DFT results

According to HSE06, an H atom in an interstitial position near the boundary between monoclinic ZrO2(001) and amorphous SiO2 (site in a-SiO2 at 0.7 Å from interface no. 1, bound to 1 O in the +1 state and to 1 Si in the -1 state) (remark: one site in one model; a metastable level; this method missed its lab check; includes rebonding) has a vertical level above the valence band of monoclinic ZrO2, charge 0 to -1 of 5.29 eV, a reorganisation energy released in charge state -1 after vertical charge transition from 0 of 3.10 eV, a vertical level above the valence band of monoclinic ZrO2, charge -1 to 0 of 0.27 eV, a reorganisation energy released in charge state 0 after vertical charge transition from -1 of 1.92 eV and a ΔQ between the relaxed geometries of charge states 0 and -1 of 3.9 amu^½ Å.